Calculated properties

film of MgIn2S4(100) [Fd-3m] on LaCuOS(001) [P4/nmm] by r²SCAN+rVV10 → work of separation 0.897 J m-2, shortest nearest-neighbour distance across the interface 2.14 Å
R-3m NaInS2(10-14) on I-42d CuInSe2(110) by r²SCAN+rVV10 with HSE06 band edges → VBM of NaInS2 relative to CuInSe2 -1.67 eV, CBM of NaInS2 relative to CuInSe2 0.394 eV
film of BeO(11-20) [P6_3mc] on NaF(100) [Fm-3m] by r²SCAN+rVV10 → work of separation 1.04 J m-2, shortest nearest-neighbour distance across the interface 2.06 Å, interface dipole (ID) 3.11 eV
MoSe2 on HfS2 by r²SCAN+rVV10 → binding energy Eb 15.5 meV Å⁻², interlayer distance d 3.45 Å, interfacial dipole shift -0.0502 eV
AlGaAs2(001) [P-4m2] [zincblende (100)]/HfSe3(101) [P2_1/m], fit 2 by r²SCAN+rVV10 with HSE06 band edges → VBM of AlGaAs2 relative to HfSe3 0.407 eV, CBM of AlGaAs2 relative to HfSe3 1.33 eV
P42/mbc SeO2(100) on R-3 MgTiO3(01-12) by r²SCAN+rVV10 with HSE06 band edges → VBM of SeO2 relative to MgTiO3 -0.00547 eV, CBM of SeO2 relative to MgTiO3 -0.255 eV
AlInP2(112) [P-4m2] [zincblende (110)]/CuInSe2(110) [I-42d], fit 2 by r²SCAN+rVV10 with HSE06 band edges → VBM of AlInP2 relative to CuInSe2 -0.434 eV, CBM of AlInP2 relative to CuInSe2 1.01 eV
Ti2Ni3Si [P63/mmc], compare: mixture by RPBE against the same mixture relaxed again → energy above the competing-phase mixture (RPBE) 33 meV atom⁻¹